Calculated properties

At the r2SCAN+rVV10 level, Fm-3m HfN(100) on R-3m Bi(0001) shows a work of separation (WoS) of 1.03 J/m², a minimum atom–atom distance between film and substrate of 3.01 angstrom and a Φ(HfN) − Φ(Bi) of -1.92 eV. At the r2SCAN+rVV10 level, Y(0001) on HfC(001) (rock salt structure) shows an interfacial cleavage energy of 2.66 J/m², an adhesion work (no more than twice the surface energy of the metal) of 2.42 J/m², a contact angle (CA) of 0 ° and an equilibrium interfacial distance d0 of 2.35 angstrom. According to r2SCAN+rVV10, P2/c InNbO4(110) on Fd-3m Lu2Sn2O7(110) has a work of separation (WoS) of 1.38 J/m², a minimum atom–atom distance between film and substrate of 2.03 angstrom and an interfacial dipole of 0.93 eV. According to r2SCAN+rVV10, the cubic CoSi(100)/cubic ScSb(100) interface has a work of separation (WoS) of 1.68 J/m², a minimum atom–atom distance between film and substrate of 2.33 angstrom and a Φ(CoSi) − Φ(ScSb) of 0.32 eV.